r2SCAN+rVV10 predicts that initially bare RuAl(110), after adsorbing 16.0 Cl per nm² (1.00 nm² cell) (remark: a rebuilt layer, which a real surface needn't reach; r2SCAN+rVV10's magnetism here may be an artefact) has a back-bond scission count per cell of 12.